Simulation summary

r²SCAN+rVV10 predicts that Tl3MoO4(HTeO3)·2H2O (space group P-1) has a ΔEf of -1.2 eV/atom.
DFT-PBEsol predicts that TaNb2C3 (space group P63/mmc) has a ΔEf of -0.6 eV/atom.
DFT-r2SCAN predicts that TbAl4 (space group Imma) has a ΔEf of -0.4 eV/atom.
DFT-r2SCAN gives Cs2MgSiO4 (space group Cmc21) a ΔEf of -2.6 eV/atom.
r²SCAN+rVV10 predicts that LiBCl4 (space group P-42c) has a ΔEf of -1.5 eV/atom.
DFT-PBEsol predicts that CrIrPtBe (space group P4mm) has a ΔEf of -0.5 eV/atom.
DFT-r2SCAN predicts that TiNbMoB2 (space group Pmc21) has a ΔEf of -0.7 eV/atom.
DFT-r2SCAN gives Ta2Zn (space group I4/mmm) (spin-unpolarized) a ΔEf of 0.1 eV/atom.
DFT-r2SCAN predicts that Lu2ScRuC4 (space group Immm) has a ΔEf of -0.5 eV/atom.
r²SCAN+rVV10 predicts that Cs4GeBr6 (space group R-3c) (spin-unpolarized) has a ΔEf of -1.7 eV/atom.
DFT-r2SCAN predicts that NaSc4P4 (space group P4/nmm) has a ΔEf of -1.5 eV/atom.
DFT-PBE gives YSiI (space group P-3m1) a ΔEf of -1.0 eV/atom.
r²SCAN+rVV10 gives Ag4VO4 (space group I-4) a ΔEf of -1.1 eV/atom.
optB86b-vdW gives SbSBr (antimony sulfobromide) (space group Pnma) a ΔEf of -0.5 eV/atom.
DFT-r2SCAN gives ErPt2B2C (space group I4/mmm) a ΔEf of -0.7 eV/atom.
DFT-r2SCAN gives BaInAl3 (space group I4mm) a ΔEf of -0.3 eV/atom.
r²SCAN+rVV10 predicts that NaAgO2 (space group Pnma) has a ΔEf of -0.8 eV/atom.
r²SCAN+rVV10 predicts that AgNbCl6 (space group P312) has a ΔEf of -1.4 eV/atom.
r²SCAN+rVV10 gives Na2LiAlF6 (space group C2/c) a ΔEf of -3.4 eV/atom.
DFT-r2SCAN predicts that AgCuGa2Se4 (space group I-4) has a ΔEf of -0.5 eV/atom.
r²SCAN+rVV10 predicts that Ba2LaCl7 (space group C2/c) has a ΔEf of -2.9 eV/atom.
DFT-r2SCAN predicts that Ra2BeF6 (space group Fm-3m) has a ΔEf of -3.8 eV/atom.
DFT-r2SCAN predicts that WTeO6 (space group R-3) has a ΔEf of -1.6 eV/atom.
r²SCAN+U gives RbK2CoF6 (space group R-3m) a ΔEf of -2.7 eV/atom.
DFT-PBE gives YPd3Pt2 (space group P6/mmm) a ΔEf of -0.6 eV/atom.
DFT-r2SCAN gives BaSn2S2 (space group P-3m1) a ΔEf of -1.1 eV/atom.
r²SCAN+rVV10 predicts that PbI2 (lead iodide) (space group Pca21) has a ΔEf of -0.7 eV/atom. In experiments on PbI2 (trigonal, P-3m1), the formation enthalpy is -175.5 kJ/mol, or -0.6063 eV/atom (298 K).
r²SCAN+rVV10 gives PdSCl2 (space group P-1) a ΔEf of -0.5 eV/atom.
DFT-HSE06 gives YCd2SbO6 (space group R3) a ΔEf of -1.9 eV/atom.
optB86b-vdW gives Bi2BrCl (space group C2/m) a ΔEf of -0.6 eV/atom.
DFT-PBEsol gives CaRe2Si2 (space group I4/mmm) a ΔEf of -0.3 eV/atom.
DFT-r2SCAN gives SrCuSi (space group P63/mmc) a ΔEf of -0.4 eV/atom.